First-principles data

WC run on RhPtAg (P4/nmm, #129) finished: DOS near E_F (about ±0.4 eV) = 0.974 states/eV per atom
r²SCAN run on Sr3MgIn (Cmcm) finished: E_f = -0.3 eV per atom
AK13 run on SnGeSi (I-4m2), C substituting for Ge, 10% C finished: computed maximum bandgap in the neighbourhood of the Fermi energy = 0.641 eV, computed electronic gap between occupied and empty levels = 0.641 eV
r²SCAN run on Ga6P2As3Sb (Pmm2, #25), neutral antimony-on-phosphorus antisite defect (Sb_P), supercell size: 24 atoms finished: average nearest-neighbor outward relaxation at the defect site = 0.181 Å, largest displacement of a host atom = 0.204 Å
r2SCAN+SOC run on RuRh2 (I4/mmm, #139) finished: E_f = 0.0 eV per atom
HISS run on Nb2Si3C5 (P3m1, #156) finished: DOS near E_F (about ±0.4 eV) = 0.238 states/eV per atom
GGA-PBEsol run on Sc2Pd2Ag (P4/mbm, #127), substitutional iron impurity at the palladium site (Fe_Pd), substituted fraction x = 1/12 (remark: doubtful) finished: substitution energy E_sub = 1.6 eV
r²SCAN run on LiH3Se2O6 (P1, #1), neutral hydrogen monovacancy (V_H) (site 2 of 3), 72-atom cell, chemical potentials of the pure elements finished: defect formation enthalpy ΔH_f = 2.6 eV
r2SCAN+D3(BJ) run on Ga2SbBi (P-4m2, #115), neutral gallium-on-antimony antisite defect (Ga_Sb), 32-atom cell, chemical potentials of the pure elements (remark: doubtful: it includes the strain energy of another functional's geometry) finished: defect formation enthalpy ΔH_f = 0.8 eV
r2SCAN+rVV10 run on AgRh3Ni4Pt (Cm, #8) finished: computed bandgap energy = 0.0 eV
r2SCAN+D4 run on CuB2C8N8, 2D sheet finished: largest single-site spin moment (m_max) = 0.755 μ_B
GGA-PBEsol run on Ti3Nb3Ge2Si (P-62m, #189) finished: volume = 16 Å^3/atom